First-principles data

## RbLi2Sc3O6 (space group P2/m)
r²SCAN+rVV10 results
formation energy: -3.13 eV/atom

## Na20Ag4Ge7TeSe28 (space group P1)
HSEsol results
formation energy: -0.81 eV/atom

## Ti7O11N2 (space group C2/m)
HSE06 results
formation energy: -2.89 eV/atom

## InI (indium(I) iodide) (space group Cmcm)
optB86b-vdW results
formation energy: -0.49 eV/atom
expt.: formation enthalpy -116.3 kJ/mol (298 K)

## Sc2ZrGe5Se (space group Pmmn)
r2SCAN results
formation energy: -0.78 eV/atom

## AgBi9Nb4W4O36 (space group Pm)
r2SCAN results
formation energy: -2.03 eV/atom

## Hf2ZrOs3Ir3Al3 (space group P3m1)
r2SCAN results
formation energy: -0.87 eV/atom

## Fe24TeS47 (space group Pm)
r2SCAN results
formation energy: -0.49 eV/atom

## HoIrSb (space group P-62m)
r2SCAN results
formation energy: -0.99 eV/atom

## NaDyTe2 (space group R-3m)
r²SCAN+rVV10 results
formation energy: -1.57 eV/atom

## AgZnSiO2(BO3) (space group I-4)
r2SCAN results
formation energy: -2.04 eV/atom

## Mn2Fe3Ge3 (space group P63/mmc)
r2SCAN results
formation energy: -0.06 eV/atom

## MgInGaTe4 (space group I-4)
r²SCAN+rVV10 results
formation energy: -0.59 eV/atom

## K15N16O16ClF32 (space group P1)
r²SCANh results
formation energy: -1.36 eV/atom

## TaNb2CdP2S2 (space group P-6m2)
r2SCAN results
formation energy: -1.01 eV/atom

## MoPt3 (space group C2/m)
r2SCAN results
formation energy: -0.32 eV/atom